| formula | space group | case | theory | remark | result |
|---|---|---|---|---|---|
| bare (111)-oriented gold surface | - | ordered monolayer of the amine C12H27N (R-NH2 → RNH2*, R = dodecyl), 4.58 molecules per nm², 1 per cell | r2SCAN+rVV10 on rev-vdW-DF2 geometries | this kind of calculation missed its lab check; such changes were mostly too negative; without the herringbone reconstruction | work-function modification Δϕ due to the coating -2.77 eV |
| hydroxyl-covered m-HfO2(-111) with terminal OH at 2.3/nm², bridging OH at 2.3/nm² and H2O at 2.3/nm² | - | C atom (in C5H7O2; bonded to H and 2 C) of reacted acetylacetone (enol) (split into C5H7O2 (on Hf) and H (on O)), coverage 0.76 per nm² | r2SCAN ΔSCF on r2SCAN+rVV10 geometries | not checked against measurements; other products may be lower | C 1s core-electron binding energy shift (ΔCEBE) from the C whose bonded neighbours are H and 2 C in gas-phase H(acac) -1.13 eV; initial-state part of the C 1s shift (relative to C bonded to H and 2 C in gaseous Hacac) 0.05 eV; final-state (screening) part of the C 1s shift (relative to C bonded to H and 2 C in gaseous Hacac) -1.18 eV |
| anatase TiO2 with 3 V for Ti and 1 Li for Ti in 16 formula units | - | lowest arrangement found, stress-free, space group P1 | r2SCAN+rVV10 | not checked against measurements | largest O displacement magnitude u_max from ideal positions 0.32 Å |
| yttrium in place of an ruthenium atom in amorphous Ru50Zr50 | - | mean over sites | PBEsol on r2SCAN geometries | not checked against measurements; a learned potential made the glass; only 1 site gave a value; sites were chosen for an easy hop of the host's atom | energy barrier for hopping into an adjacent Ru vacancy 0.20 eV |
| MoO2Br2* + B* → MoO2Br* + BBr* over Mo(321) at an B precoverage of 16.2 per nm² | - | 1.11 nm² cell | r2SCAN+rVV10//rev-vdW-DF2 | the same calculation in rev-vdW-DF2 missed its lab check on clean surfaces' barriers; it may split as it lands; the search may have missed a lower arrangement of the layer | activation barrier from reactants adsorbed at infinite separation 1.17 eV |
| TiSi2 | Fddd | free-standing 1.07 nm thick (001) film, with a the shortest axis and c the longest, 5 atomic layers, with 5.1 Cl atoms/nm² adsorbed in an ordered layer on the top face, 300 K, current along [100] | PBEsol on rescaled r2SCAN geometries | not checked against measurements | ballistic electrical conductance per unit transverse length 5.27 G₀/nm; area-specific ballistic conductance G_bal/A 0.385 ×10¹⁵ S/m²; ballistic conductance per unit area relative to bulk 0.572; bulk-normalized conductivity (CRTA, same τ as bulk) 0.379 |
| a 6-layer stack of MoS2 in AbA BcB CaC AbA CaC AbA stacking | - | sites lettered from the bottom, anions in capitals | DFT-LDA | not checked against measurements | E_VBM − E_vac (top side) -5.458 eV; conduction-band minimum (CBM) measured from the upper-surface vacuum level -4.725 eV |
| hafnium zirconate | No. 7 | (Y_Hf–Ga_Hf) defect complex, polar orthorhombic phase, Hf and Zr in alternate (001) planes, charge -1, spin 1/2, about C1 symmetry, nucleus: Y with 7 O at 2.15 to 2.52 Å, part of the defect, 2.52 Å from the atom with the most spin | HSE06 hybrid DFT | a lower, rearranged state exists | site spin magnetisation (Voronoi-cell integration) 0.002 electrons; integrated p spin density inside the atomic PAW sphere 0.003 electrons; d contribution to the site's PAW-sphere spin magnetisation -0.001 electrons; f-electron spin density integrated over the atomic PAW sphere 0.002 electrons |
| OH/H-terminated Si0.5Ge0.5(100) (OH on Si and H on Ge of each dimer, alternating sides along the row) | - | Si atom (in SiH3; bonded to 3 H, and to Si of the surface) of reacted Si2H6 (split into SiH3 (on Si) and H4OSi (with OH from the slab, with no bond to the surface)), coverage 0.82 per nm² | r2SCAN+rVV10 | one random arrangement of the alloy; other products may be lower | Si–H bond length 1.49 Å; silicon–silicon bond length to the surface 2.33 Å; height relative to the topmost heavy atom of the surface before adsorption 0.6 Å |
| amorphous phase of In-Ga-Zn-O with 3:2:1 cation stoichiometry | - | O atom (bonded to 1 In, 1 Ga and 1 Zn; 3.77 Å from the defect) at an O vacancy (charge +2; the missing O was bonded to 1 In, 1 Ga and 1 Zn; nearest metals Ga at 2.1 Å, Zn at 2.1 Å, In at 2.2 Å, Ga at 3.1 Å and Ga at 3.3 Å) | r2SCAN meta-GGA | such values missed their lab check; a learned potential made the glass | ¹⁷O NMR quadrupolar coupling parameter C_Q 5.15 MHz; asymmetry parameter of the nuclear quadrupole interaction 0.77 |
| formation of [MoO2(C6H4O2)(C6H5O2)(H2O)]⁻ from [MoO2(C6H5O2)2] and H2O in aqueous solution with release of H⁺ | - | ligand, in any protonation state: catecholate | ωB97M-V/SMD//B3LYP-D4 with no outer waters and a literature proton hydration energy | this method missed its lab check; the method's mean absolute error on like measurements is 4.1 log units | pKa value at 25 °C -1.3; standard Gibbs free energy of reaction at 25 °C -7.2 kJ/mol |
| Ge4Se3S | P-1 | Li on Ge's site, an ordered alloy, on the 2i site with 1 S + 2 Se neighbours at a mean 2.53 Å, with the pure elements as reservoirs | rev-vdW-DF2 with HSE06 band edges | not checked against measurements | defect formation energy at mid-gap -1.42 eV; equilibrium charge state for a mid-gap Fermi level -1 e |